Formula  System  Method  Remark  E(heaped or upright) − E(flat-lying) [eV]
a 2-atom W cluster on bare hexagonal La2O3(0001)  unreacted with the surface  HSE06+D3(BJ)//r2SCAN+rVV10  the same calculation in r2SCAN+rVV10 missed its lab check  1.86
a 5-atom Pt cluster on Rh(111)  unreacted with the surface  r2SCAN+rVV10  this method missed its lab check; a larger cell may hold a lower, longer shape; the program warned about an electronic state; the slab's magnetism may be an artefact  1.00
a 3-atom Fe cluster on Cu(100)  unreacted with the surface  RPBE  the same calculation in r2SCAN+rVV10 missed its lab check  0.94
Bi_3 adsorbed on pristine rutile TiO₂(110)  not reacted with the substrate  rev-vdW-DF2  the same calculation in r2SCAN+rVV10 missed its lab check; depends on the slab's thickness  1.08
a 6-atom Ru cluster on bare monoclinic WO3(001)  unreacted with the surface  r2SCAN+rVV10  this method missed its lab check; may include a change of the surface itself; the flat form isn't level  -3.02
In_3 cluster on the clean TiC(100) surface  not reacted with the substrate  RPBE  the same calculation in r2SCAN+rVV10 missed its lab check  0.64
a 6-atom Mn cluster on Ru(0001), with a full layer of H in fcc hollows  unreacted with the surface  PBEsol  the same calculation in r2SCAN+rVV10 missed its lab check; a larger cell may hold a lower, longer shape; rests on an intact structure that is metastable against reacting with the surface  0.09
In_4 cluster on the clean GaAs(110) surface  not reacted with the substrate  rev-vdW-DF2  the same calculation in r2SCAN+rVV10 missed its lab check; the flat form isn't level  0.90
adsorbed Co2 cluster on an α-cristobalite SiO₂(101) slab with areal densities of 2.4 nm⁻² for OSi(CH3)3 and 2.4 nm⁻² for OH  not reacted with the substrate  rev-vdW-DF2  the same calculation in r2SCAN+rVV10 missed its lab check; an atom lies within the surface; may include a change of the surface itself; rests on an intact structure that is metastable against reacting with the surface  0.01
Cu_3 cluster on the clean IrO₂(110) surface  not reacted with the substrate  r2SCAN+rVV10  this method missed its lab check; may include a change of the surface itself; the thin slab distorts  0.81
Ni6 cluster on Ir(111)  not reacted with the substrate  r2SCAN+rVV10  this method missed its lab check  1.03
Zn_4/H:Si(100)-(2×1), each dimer atom singly H-capped  not reacted with the substrate  r2SCAN+rVV10  this method missed its lab check  -0.07
3-atom Fe cluster on TiN(111) capped by 1 ML F occupying the N sites of the following layer  not reacted with the substrate  r2SCAN+rVV10  this method missed its lab check; rests on an intact structure that is metastable against reacting with the surface; an idealized termination  0.12
cluster of 4 Bi atoms on freestanding single-layer MoS₂ with one S vacancy per 16 top-layer S sites  not reacted with the substrate  HSE06+D3(BJ)//r2SCAN+rVV10  the same calculation in r2SCAN+rVV10 missed its lab check; only one of the forms has an atom in the vacancy  -2.83
a 2-atom Au cluster on W(110), with half a layer of O in threefold hollows (2×1)  unreacted with the surface  PBEsol  the same calculation in r2SCAN+rVV10 missed its lab check  1.43
Pt_2 cluster on monolayer MoTe₂  not reacted with the substrate  rev-vdW-DF2  the same calculation in r2SCAN+rVV10 missed its lab check  0.73
ZnO(101̄0)-supported Zn_3 (clean surface, wurtzite phase)  not reacted with the substrate  r2SCAN+rVV10  this method missed its lab check; the flat form isn't level  0.19
Pd_4 cluster on the clean RuAl(110) surface  not reacted with the substrate  RPBE  the same calculation in r2SCAN+rVV10 missed its lab check  1.39
Sb_5 cluster on the clean ZrN(100) surface  not reacted with the substrate  RPBE  the same calculation in r2SCAN+rVV10 missed its lab check; the program warned about an electronic state; the flat form isn't level  0.58
Au_2 on Mo(110)-(2×1)-O (0.5 ML, threefold hollow sites)  not reacted with the substrate  r2SCAN+rVV10  this method missed its lab check  1.48
a 5-atom Re cluster on bare C54-TiSi2(001)  unreacted with the surface  r2SCAN+rVV10  this method missed its lab check; rests on an intact structure that is metastable against reacting with the surface; the thin slab distorts; the surface is metastable, as it has a lower form  -0.89
a 4-atom Au cluster on β-Si3N4(10-10) with 4.5 NH2 and 4.5 NH per nm²  unreacted with the surface  r2SCAN+rVV10  this method missed its lab check; may include a change of the surface itself  0.35
Fe_4 cluster on the clean RuO₂(110) surface  not reacted with the substrate  RPBE  the same calculation in r2SCAN+rVV10 missed its lab check; the slab's magnetism may be an artefact  0.55
Sn3 supported on 4H-SiC(0001) with one H bonded to every surface Si atom  not reacted with the substrate  rev-vdW-DF2  the same calculation in r2SCAN+rVV10 missed its lab check  0.02
Bi_4 cluster on the clean MgO(100) surface  not reacted with the substrate  PBEsol  the same calculation in r2SCAN+rVV10 missed its lab check  -1.70
W_6 cluster on the clean α-MoO₃(010) surface  not reacted with the substrate  PBEsol  the same calculation in r2SCAN+rVV10 missed its lab check; may include a change of the surface itself; an atom lies within the surface; rests on an intact structure that is metastable against reacting with the surface; the flat form may be barely stable, or a saddle; the flat form isn't level  -1.66
In4 cluster adsorbed on the bare (100) surface of distorted cubic TaN  not reacted with the substrate  RPBE  the same calculation in r2SCAN+rVV10 missed its lab check; the heaped form may be barely stable, or a saddle; a soft, vacancy-free slab, unlike the real crystal  0.49
Pt_2 cluster on monolayer MoSe₂  not reacted with the substrate  PBEsol  the same calculation in r2SCAN+rVV10 missed its lab check; the flat form isn't level  0.48
a 4-atom Re cluster on monolayer 1T-HfS2  unreacted with the surface  HSE06+D3(BJ)//r2SCAN+rVV10  the same calculation in r2SCAN+rVV10 missed its lab check; rests on an intact structure that is metastable against reacting with the surface; the flat form isn't level  -0.08